First-principles data

Al4Ca (I4/mmm, #139), Al-rich by 0.2 at.% | PBEsol + dilute-defect thermodynamics (remark: the same calculation in r2SCAN missed its lab check on diffusion in compounds; a lower path may exist) | effective activation energy of Ca interstitial diffusion along the c axis at 300 °C (formation + migration): 5.21 eV